Simulation summary

[HISS] ruthenium gallium germanide Ru6GaGe [#187]: frequency of the highest optical mode at Γ in the computed cell = 277.5 1/cm
[PET-OMAD-S (machine-learned potential)] Mg8SbAs3N2 [Amm2]: frequency of the highest optical mode at Γ in the computed cell = 561.6 1/cm, ΔH_mix relative to Mg4Sb2N (I4/mmm) and Mg4As2N (I4/mmm) = 13.43 meV/atom
[SevenNet-0 (machine-learned potential)] ordered Y4BiTe1.5S1.5 [#12]: frequency of the highest optical mode at Γ in the computed cell = 272.9 1/cm, ΔH_mix relative to Y4BiTe3 (Cmmm) and Y4BiS3 (Cmmm) = 52.80 meV/atom
[EAM (force field)] intermetallic PdPt3Cu4 [#229]: frequency of the highest optical mode at Γ in the computed cell = 260.9 1/cm, ΔH_mix relative to PdCu (Pm-3m) and PtCu (Pm-3m) = 24.73 meV/atom
[SevenNet-0 (machine-learned potential)] BiSb3O2S4 [#8]: frequency of the highest optical mode at Γ in the computed cell = 584.3 1/cm, ΔH_mix relative to Bi2OS2 (C2/m) and Sb2OS2 (C2/m) = 20.21 meV/atom
[MACE-MPA-0 (machine-learned potential)] magnesium tungstate [#88]: frequency of the highest optical mode at Γ in the computed cell = 833.7 1/cm
[PET-OMat-S (machine-learned potential)] BaCaCoWO6 [F-43m]: frequency of the highest optical mode at Γ in the computed cell = 797.8 1/cm
[PET-MAD-S 1.6 (machine-learned potential)] Cs6KNaS4 [I-42m]: frequency of the highest optical mode at Γ in the computed cell = 179.1 1/cm
[PET-MAD-S 1.6+D3(BJ) (machine-learned potential)] SnGeTe2S2 [C2]: frequency of the highest optical mode at Γ in the computed cell = 361.0 1/cm, ΔH_mix relative to SnGeS4 (I-4) and SnGeTe4 (I-4) = 11.24 meV/atom
[MACE-MPA-0 (machine-learned potential)] intermetallic Nb2AlCo5 [#21]: frequency of the highest optical mode at Γ in the computed cell = 325.2 1/cm, ΔH_mix relative to NbAl3 (I4/mmm) and NbCo3 (I4/mmm) = -26.09 meV/atom
[PET-OMAD-S (machine-learned potential)] Pb3SeSTe [#15]: frequency of the highest optical mode at Γ in the computed cell = 170.4 1/cm, ΔH_mix relative to Pb3S2Te (Immm) and Pb3Se2Te (Immm) = 1.794 meV/atom
[EAM (force field)] MoWCo4Ni2 [Cmmm] (remark: doubtful: it relaxed to a cell whose proportions differ from the given one's by over 8%): frequency of the highest optical mode at Γ in the computed cell = 298.4 1/cm, ΔH_mix relative to WCo2Ni (I4/mmm) and MoCo2Ni (I4/mmm) = -0.236 meV/atom
[DFT (PBEsol)] Na2BrCl [P4/mmm]: frequency of the highest optical mode at Γ in the computed cell = 180.9 1/cm, ΔH_mix relative to NaCl (Fm-3m) and NaBr (Fm-3m) = 11.66 meV/atom
[PET-MAD-S 1.6+D3(BJ) (machine-learned potential)] ScBiSb2S6 [#8]: frequency of the highest optical mode at Γ in the computed cell = 339.6 1/cm, ΔH_mix relative to BiSbS3 (C2/m) and ScSbS3 (C2/m) = 10.93 meV/atom
[PET-OMAD-S+D3(BJ) (machine-learned potential)] Rb3TaSe3Te [#36]: frequency of the highest optical mode at Γ in the computed cell = 288.9 1/cm
[MACE-MPA-0 (machine-learned potential)] intermetallic Sc2Co3CuAu3 [#8]: frequency of the highest optical mode at Γ in the computed cell = 222.2 1/cm
[MACE-MPA-0 (machine-learned potential)] ordered Ba0.5Ca0.5IrO4 [#5]: frequency of the highest optical mode at Γ in the computed cell = 655.2 1/cm
[PET-MAD-S 1.6 (machine-learned potential)] RaCaScSbO6 [#216]: frequency of the highest optical mode at Γ in the computed cell = 747.5 1/cm
[SevenNet-0 (machine-learned potential)] Ga2AlAsP2 [#5]: frequency of the highest optical mode at Γ in the computed cell = 274.4 1/cm
[DFT (PBEsol)] lithium sodium carbonate [#194]: frequency of the highest optical mode at Γ in the computed cell = 1460 1/cm
[DFT (PBEsol)] beryllium mercury sulfide BeHg3S4 [#215]: frequency of the highest optical mode at Γ in the computed cell = 480.5 1/cm, Poisson's ratio νH in the Hill approximation = 0.348, longitudinal wave velocity of the polycrystalline aggregate = 3.757 km s⁻¹, shear sound speed (polycrystalline) = 1.812 km s⁻¹, Debye temperature from elastic wave velocities = 216.6 K
[PET-OMat-S (machine-learned potential)] ordered Hf0.5Ti0.5MoWO9 [#107]: frequency of the highest optical mode at Γ in the computed cell = 973.8 1/cm
[PET-MAD-S 1.6 (machine-learned potential)] Ba5As2P [#40]: frequency of the highest optical mode at Γ in the computed cell = 195.3 1/cm
[PET-OMat-S (machine-learned potential)] lead cadmium tin telluride PbCdSn3Te5 [#8]: frequency of the highest optical mode at Γ in the computed cell = 104.8 1/cm